According to ωB97M-V//ωB97X-D3(BJ), the dissociation of gaseous SnH3(SH)⁻ into SnH3 and SH⁻ (remark: not checked against measurements) has a D(0 K) of 1.11 eV.
At the HSE06-D3(BJ)//r²SCAN+rVV10 level, the etch step (*Si)2(*SiF)Si• + CH3Cl(g) → (*Si)2(*SiF)SiCl + CH3(g) (the dangling bond taking Cl from CH3Cl) on (2×1) Si(100) with one fluorine atom chemisorbed on each atom of the surface dimers (cell area 1.18 nm²) (remark: not checked against measurements) shows a pre-reaction adsorption energy (negative = favorable) of -0.37 eV, an overall reaction energy (isolated reactants to isolated products) of -0.37 eV, a relative energy of the adsorbed product state (separated reactants = 0) of -0.50 eV and a desorption energy E_des of the volatile product of 0.12 eV.
At the RPBE ΔSCF on r²SCAN+rVV10 geometries level, a C atom (bonded to O and 2 C, and to Si of the surface) of intact adsorbed acetone on uncovered (111) face of CoSi2 with a terminal silicon–cobalt–silicon trilayer (adsorption density 0.91 nm⁻²) (remark: not checked against measurements; a bond of the surface opens) shows a core-level C 1s binding-energy shift (relative to C bonded to O and 2 C in gaseous acetone, after adding the adsorbate-free surface's work function) of -3.32 eV.
At the HSE06-D3//r²SCAN+rVV10 level, SiMe4 adsorbed on bare Ge(100), with buckled dimers (p(2×2)) (molecular adsorption, coverage 0.78 nm⁻²) (remark: the same calculation in r2SCAN+rVV10 missed its lab check) shows a binding energy to the surface (negative if bound) of -0.64 eV.
At the transition-state theory on rev-vdW-DF2//r²SCAN+rVV10 level, MoOCl4 adsorbed on a full inhibitor layer of acetylacetone (enol) (bound by Hacac → C5H7O2* + ½ H2; 3.3 per nm²) on pristine Mo(110) (A = 1.54 nm², P = 10 Pa) (remark: not checked against measurements; each molecule is taken to wait as the bound ion; the adsorbed precursor is ionized, so this holds only at about one per cell; with estimated vibrations) shows a log10(θ) at adsorption-desorption equilibrium for the intact molecule, 400 °C, reactions ignored of -1.0.
At the transition-state theory on ωB97M-V//r²SCAN+rVV10 level, the reaction Si-H* + Hf(NEtMe)4 → Si-Hf(NEtMe)3* + HNEtMe (ligand exchange on a hydrogen-ended surface) on Si0.5Ge0.5(100)-(2×1), with one H on each dimer atom (1.22 nm² cell) (remark: not checked against measurements; a lower path may exist; one random arrangement of the alloy; the products lie above the transition state) shows a log10 k_ads→TS (k in s⁻¹) at 100 °C of 1.6, a log10 k_ads→TS (k in s⁻¹) at 200 °C of 3.9, a log10 k_ads→TS (k in s⁻¹) at 300 °C of 5.4 and a log10 k_ads→TS (k in s⁻¹) at 400 °C of 6.5.
At the transition-state theory on HSE06-D3(BJ)//r²SCAN+rVV10 level, the reaction O-H* + MoO2Cl2 → O-MoO2Cl* + HCl at a full inhibitor layer of butanethiol (bound by BuSH + OH* → C4H9S* + H2O; 3.3 per nm²) on non-crystalline HfO2 with 6.7 surface OH groups per square nanometer (A = 1.19 nm², P = 10 Pa) (remark: not checked against measurements; from a constrained structure, not a true saddle; one patch of a glass that a learned potential made; the top may be a constrained point on the way into the layer; with estimated vibrations) shows a lg(k/s⁻¹) for the reaction starting from the adsorbed state, 400 °C of 4.8.
According to r²SCAN with half a core hole, an O atom (neighbours Ga at 1.90 Å (which has 4 O), Ga at 2.00 Å (4 O), Ga at 2.12 Å (4 O), Ga at 2.14 Å (5 O); 2.28 Å from the defect) at an O vacancy (charge 0; the missing O was bonded to 3 Ga; nearest metals Ga at 1.5 Å, Ga at 1.7 Å, Ga at 2.0 Å, Ga at 2.8 Å and Ga at 3.1 Å) in Ga2O3 (amorphous) (broadened by 1 eV, energy scale aligned to the experimental peak of ZnO) (remark: not checked against measurements; a learned potential made the glass) has an O K-edge XAS peak cross-section (1st of 3 peaks) of 1.35 Mb, an absolute height of the 2nd of 3 peaks in the oxygen K-edge absorption spectrum of 1.00 Mb and a σ_abs at the 3rd of 3 O K-edge peaks of 0.70 Mb.
According to DFT (r2SCAN), Zn on Ti's site in tetragonal SrTiO3 in I4/mcm (charge -2, atom: Ti with 6 O at 1.83 to 2.03 Å, 3.9 Å from the defect) has a ground-state partial charge on titanium from Bader analysis of 2.28 e and a defect-induced change in the Bader charge on titanium of -0.02 e.
At the r²SCAN+rVV10 level, a (110) superlattice of rutile TiO2 and SiO2 (2 and 1 cation planes in turn, stress-free, space group Cmcm, the ideal rutile cell's axes a ≤ b) (remark: not checked against measurements; functionals give different space groups; one mode may be slightly unstable) shows a unit cell parameter a of 4.497 Å, a b of 4.497 Å, a c-axis length of 2.842 Å, a volume per formula unit of 28.74 Å³ and a greatest deviation of any interaxial angle from 90° of 0.7 °.
At the ωB97M-V//ωB97X-D3(BJ) level, the gas-phase dissociative electron attachment e⁻ + RuOF4 → RuOF3⁻ + F (remark: not checked against measurements; unsure, as CCSD(T) disagrees; a ground state's spin is unsure) shows a thermodynamic energy threshold E_thr at 0 K of -0.93 eV.
According to RPBE, interstitial N in CaSi2 in #166 (remark: not checked against measurements) has an E_f − E_f,min for N sites, Ca-rich limit bounded by zero native defect formation energy of 0.00 eV, an E_f − E_f,min for N sites, Si-rich limit bounded by zero native defect formation energy of 0.00 eV and a formation energy relative to the most stable N site, at the midpoint of the chemical potential range of 0.00 eV.
According to HSE06 on r²SCAN geometries, an O atom (bonded to 1 In, 1 Ga and 2 Zn at 1.98 to 2.27 Å) in low-density a-InGaZnO4 (ρ = 5.24 g/cm³) (defect-free quenched configuration #1) (remark: such values missed their lab check; a learned potential made the glass) has a ¹⁷O quadrupolar coupling constant C_Q of -4.50 MHz.
At the DFT (r2SCAN) level, an O atom (neighbours Ga at 1.91 Å (which has 4 O), Zn at 1.99 Å (4 O), Zn at 2.09 Å (4 O), In at 2.24 Å (5 O); 2.89 Å from the defect) at an O vacancy (charge +1; the missing O was bonded to 2 In and 2 Zn; nearest metals Zn at 2.2 Å, In at 2.2 Å, In at 2.3 Å, Zn at 2.5 Å and Zn at 3.5 Å) in amorphous InGaZnO_x (In/Ga/Zn molar ratio 2/1/1) (remark: not checked against measurements; a learned potential made the glass; it may ionize in a larger cell; this form is never the stable one in HSE06) shows a ¹⁷O isotropic hyperfine coupling constant of -58.0 MHz, a ¹⁷O hyperfine coupling Axx (smallest-magnitude principal value) of -51.7 MHz, a ¹⁷O hyperfine principal value (intermediate in magnitude) of -51.9 MHz and a ¹⁷O hyperfine tensor eigenvalue of greatest magnitude of -70.3 MHz.
At the ωB97X-D3(BJ) level, gaseous GeEtCl⁻ (doublet, anion of: chloro(ethyl)germanium) shows a Hirshfeld charge of the germanium atom of -0.26 e, a q_Hirshfeld(Et) of -0.34 e, a Hirshfeld charge of the chlorine atom of -0.40 e, a Hirshfeld Nα − Nβ for the Ge atom of 0.83, an ethyl ligand spin population from Hirshfeld analysis of 0.11 and a Hirshfeld Nα − Nβ for the Cl atom of 0.06.
According to PBEsol on HSE06 geometries, Al on Zr's site in HfZrO4 in Pc (polar orthorhombic phase, Hf and Zr in alternate (001) planes, charge 0, spin 1/2, about C1 symmetry, nucleus: Al with 6 O at 1.92 to 2.00 Å, part of the defect, 1.97 Å from the atom with the most spin) (remark: a lower, rearranged state exists; the isotropic part lacks core polarization) has a ²⁷Al Fermi contact coupling A_iso of -22.3 MHz and an axial part b of the aluminum-27 hyperfine interaction (A∥ = A_iso + 2b) of 0.69 MHz.
At the r²SCAN+rVV10 level, the reaction Hf-O-H* + SiMe3(NMe2) → Hf-O-SiMe3* + HNMe2 (next cycle's ligand exchange; following O-H* + HfCl4 → O-HfCl3* + HCl and then O-HfCl3* + H2O → O-HfCl2(OH)* + HCl and then O-HfCl2(OH)* + H2O → O-HfCl(OH)2* + HCl and then O-HfCl(OH)2* + H2O → O-Hf(OH)3* + HCl; the grafted Hf is bonded to one O and one OH of the surface) on α-cristobalite SiO2(101) with 4.9 single silanols per nm² (1.63 nm² cell) shows a formed Si-O bond length in the final state (FS) of 1.66 Å.
At the ωB97M-V/SMD//B3LYP-D4 level, the aqueous cleavage of the Si-O bond of Si(OH)2-O in the ring Si(OH)2O(Si(OH)2O)2 (a cluster model of strained SiO2) by HF2⁻ (microsolvated by 3 extra waters, 1 mol/L etchant, associative route, not the most favorable path found) (remark: this method missed its lab check; a structure keeps a stray imaginary mode) shows a free energy of activation ΔG_act (25 °C, max. rise from reactants or any prior minimum) of 49.6 kJ mol⁻¹.
According to r²SCAN with HSE06 band edges, a substitutional Se impurity at the N site in sinoite (Si2ON2) (remark: an unsure finite-size correction; such peaks were too low in GaN; this method missed its lab check on levels) has an emission peak energy for radiative hole capture in charge state -3 of 4.59 eV.
At the binary-encounter-Bethe (BEB) theory on Hartree-Fock orbitals with an ωB97M-V threshold level, gaseous SiH(NMe2)2 (name: bis(dimethylamido)hydridosilicon) (remark: not checked against measurements) shows a total electron ionization cross section at 50 eV of 17.9 Å², a total electron ionization cross section at 70 eV of 19.0 Å², a total electron ionization cross section at 100 eV of 18.4 Å², a total electron ionization cross section at 200 eV of 14.5 Å², a total electron ionization cross section at 500 eV of 8.45 Å² and a total electron ionization cross section at 1000 eV of 5.11 Å².
At the transition-state theory on optB88-vdW//r²SCAN+rVV10 level, the reaction [C2H3O2]* + Hf(OtBu)4 → OtBu* + [C2H3O2]Hf(OtBu)3* (Hf(OtBu)4 = tetrakis(tert-butoxo)hafnium) at a full inhibitor layer of acetic acid (bound by AcOH → C2H3O2* + ½ H2; 7.4 per nm²) on pristine W(110) (A = 1.48 nm², P = 10 Pa) (remark: not checked against measurements; a surface atom is drawn up, over an unknown barrier; from a constrained structure, not a true saddle; with estimated vibrations) shows a lg(k/s⁻¹) for the reaction starting from the adsorbed state, 250 °C of -67.2.
According to DFT (r2SCAN), a Ga atom (bonded to 4 O; 3.85 Å from the defect) at an O vacancy holding two H (charge 0; as two H on metals; the missing O was bonded to 1 Ga and 3 Zn; nearest metals Zn at 1.6 Å, Ga at 1.9 Å, Zn at 1.9 Å, Zn at 3.0 Å and Zn at 3.2 Å) in non-crystalline Ga-Zn oxide of metal composition Ga:Zn = 1:2 (remark: not checked against measurements; a learned potential made the glass; with the core hole its sign may differ) has an initial-state Ga 1s core-level binding energy shift relative to the Ga average in the defect-free film of -0.20 eV and a Ga 1s binding energy shift in the initial-state approximation, relative to the same atom without the defect of -0.09 eV.
At the harmonic transition-state theory on optB88-vdW//rev-vdW-DF2 level, *CH3N(C)CH3 → *CH3N(C)CH2 + *H over Ru(0001) (remark: the same calculation in rev-vdW-DF2 missed its lab check on barriers) shows a log10(k1/s⁻¹), forward step, T = 200 °C of 3.9, a log10(k1/s⁻¹), forward step, T = 300 °C of 5.4, a log10(k1/s⁻¹), forward step, T = 400 °C of 6.4 and a log10 of the reverse reaction rate per site in s⁻¹ at unit coverages and 300 °C of 5.5.
At the LAK + Boltzmann transport with a constant mean free path level, LaMgRh in #62 (crystal structure from r2SCAN, cell edges b, a, c in order of increasing length) (remark: not checked against measurements) shows a three-axis average of the transverse orbital MR at a field-mean free path product of 100 T nm of 3.8 %, a three-axis average of the transverse orbital MR at a field-mean free path product of 1000 T nm of 59 %, a longitudinal orbital MR ratio [ρ(B) − ρ(0)]/ρ(0) at Bℓ = 100 T nm, three-axis mean of 1.6 % and a longitudinal orbital MR ratio [ρ(B) − ρ(0)]/ρ(0) at Bℓ = 1000 T nm, three-axis mean of 25 %.